Calculations on the (101) surface of BaLaPd4GeSi3 [P4/mmm] with r2SCAN yield a surface energy of 1.02 J/m². Calculations on the (110) surface of CdCN2 [I-42d] with r2SCAN yield a surface energy of 0.39 J/m². Calculations on CaRuSb(001) [P4/nmm, #129] with r2SCAN yield a surface energy of 0.45 J/m². Calculations on AcNbO4(010) [Cc, #9] with r2SCAN yield a surface energy of 0.69 J/m². Calculations on Mg2ZnBeSe4(110) [I-4, #82] with r2SCAN yield a surface energy of 0.50 J/m². Calculations on the (111) surface of ZrPd6Sn [Fm-3m] with r2SCAN yield a surface energy of 1.51 J/m². With r2SCAN, we obtain for TaInAl2(111) [I4/mmm, #139] a surface energy of 1.45 J/m². Calculations on Be2AlSbTe2(100) [Imm2, #44] with r²SCAN+rVV10 yield a surface energy of 0.51 J/m². With r2SCAN, we obtain for the (001) surface of TbNiB [P4/nmm] a surface energy of 0.77 J/m². With r²SCAN+rVV10, we obtain for Tl2GaAlTe4(110) [I-42m, #121] a surface energy of 0.30 J/m². With r²SCAN+rVV10, we obtain for CuAu2TaTe4(100) [P-42m, #111] a surface energy of 0.47 J/m². Calculations on ordered W1.5Mo1.5Al(0001) [R32, #155] with r2SCAN yield a surface energy of 3.32 J/m². Calculations on the (001) surface of Cu2ZnSiO4 [I-42d] with r2SCAN yield a surface energy of 1.21 J/m². Calculations on LuCuSe2(101) [C2/m, #12] with r2SCAN yield a surface energy of 0.36 J/m². With r2SCAN, we obtain for VIr4Be3(001) [Pmmn, #59] a surface energy of 2.72 J/m². Calculations on hcp Fe(10-12) with r2SCAN (remark: perhaps lowered by a distortion) yield a surface energy of 1.63 J/m². In the lab, Fe (Im-3m) shows a mean surface energy of 2.1 J/m² (generally measured just below the melting point). With r2SCAN, we obtain for the (111) surface of Cs2TlBiO3 [P213] a surface energy of 0.28 J/m². With PBEsol, we obtain for Nb2CoOsSn2(112) [I-42d, #122] (no spin) a surface energy of 1.92 J/m². With r2SCAN, we obtain for RhPd3ZnIn3(100) [P4/nmm, #129] a surface energy of 1.02 J/m². Calculations on GaSeBr(11-20) [P3m1, #156] with r²SCAN+D4 yield a surface energy of 0.38 J/m². With r²SCAN+rVV10, we obtain for PbSeO4(011) [C2/c, #15] a surface energy of 0.54 J/m². With PBEsol, we obtain for the (310) surface of Sm4Re3Al5 [C2221] a surface energy of 1.56 J/m². Calculations on SrCaLaCu2ZnSi3(13-2) [C2/m, #12] with r2SCAN yield a surface energy of 1.00 J/m². With r2SCAN, we obtain for KHf4Nb2N9(101) [C2, #5] a surface energy of 1.35 J/m².